DFT results

DFT (r2SCAN) predicts that KCuZrS3 in Cmcm has a ΔE_rxn for S(s) loss of 1.77 eV per S atom and a relative mass loss Δm/m0 for the first S removal step of 7.4 %.